Calculated properties

Bi atom inserted into amorphous Ir45Ta55, relaxed from the largest voids, mean over sites / PBEsol on r2SCAN geometries (remark: the same calculation in r2SCAN missed its lab check; a learned potential made the glass; single hops understate the barrier to diffusion) / lowest single-hop migration barrier: 1.62 eV
amorphous SiO2 surface with 4.1 OH groups per nm², band of the Mo-Cl stretch of Cl bonded to Mo (one mode per cell) at the reacting site after the step O-H* + O-MoCl4* → (O)2MoCl3* + HCl (earlier: MoCl5 binds at O-H and loses Cl as HCl), 1.5 nm² cell / rev-vdW-DF2 (remark: one small patch, and a learned potential made the glass; another conformer than in r2SCAN+rVV10; the product may have lower forms) / mean internuclear distance r of the bonds taking part in the stretch: 2.298 Å
the aqueous cleavage of the Si-N bond of Si(OH)2F-NHSiH3 (a cluster model of silicon nitride) by H2PO4⁻, 3 further explicit waters, etchant at 1 mol/L, associative path / r2SCAN-D4/SMD//B3LYP-D4 (remark: this method missed its lab check; the change with temperature is unreliable; ωB97M-V's Si-N barriers are far below those from measured etch rates) / log₁₀(k_TST/s⁻¹) per bond (80 °C, [etchant] = 1 M): 7.5 / log₁₀(k_TST/s⁻¹) per bond (160 °C, [etchant] = 1 M): 6.4
tetragonal ZrO2:Al,V (P42/nmc, 3.12% Al and 3.12% V relative to all cations), stress-free, one quasi-random Zr30AlVO64 cell / r2SCAN (remark: not checked against measurements) / tr(ε∞)/3: 5.07
gaseous Ni(CO)2(SMe2), name: dicarbonyl(dimethyl sulfide)nickel / G0W0@ωB97X-D3(BJ)//ωB97X-D3(BJ) (remark: not checked against measurements) / electron binding energy of occupied level 19, numbered downward from the highest with degenerate levels taken together: 23.4 eV / electron binding energy of occupied level 20, numbered downward from the highest with degenerate levels taken together: 25.7 eV / electron binding energy of occupied level 21, numbered downward from the highest with degenerate levels taken together: 34.1 eV
zinc-blende Si0.5Ge0.5, vanadium at an interstitial site, an ordered alloy, charge +1, spin 2, about Td symmetry, nucleus: Si with 4 Ge at 2.40 Å, 9.91 Å from the atom with the most spin, mean of 12 alike / DD-PBE0 on HSE06 geometries (remark: the ground state is unsure; a mean over unlike nuclei or directions) / Voronoi spin population of the atom: 0.002 electrons
In-Zn-O in the amorphous phase (In:Zn at. ratio 2:1), O atom (neighbours In at 2.21 Å (which has 5 O), In at 2.29 Å (5 O), In at 2.31 Å (5 O), In at 2.39 Å (5 O); 1.84 Å from the defect) at an O vacancy (charge +2; the missing O was bonded to 4 In and 1 Zn; nearest metals In at 2.3 Å, In at 2.3 Å, Zn at 2.4 Å, In at 2.4 Å and In at 2.5 Å) / r2SCAN with half a core hole (remark: such values missed their lab check; a learned potential made the glass) / O K-edge XANES onset shift (same atom, with defect minus without): 0.00 eV / centre-of-gravity shift of the O K-edge absorption spectrum with respect to the same atom in the defect-free cell: -0.74 eV
monoclinic HfO2 (P21/c, monoclinic), complex formed by substitutional Sc on the Hf site and substitutional S on the O site (ScHf–SO), charge 0, spin 1/2, on the O site with 3 Hf at a mean 2.08 Å, about C1 symmetry, nucleus: Hf with 6 O at 2.07 to 2.19 Å and 1 S at 2.44 Å, 2.44 Å from the atom with the most spin / DD-PBE0 on HSE06 geometries (remark: this charge is never the stable one; the isotropic part lacks core polarization) / ¹⁷⁷Hf Fermi contact hyperfine interaction: -14.3 MHz / ¹⁷⁷Hf anisotropic hyperfine parameter b (A∥ = a + 2b): -0.66 MHz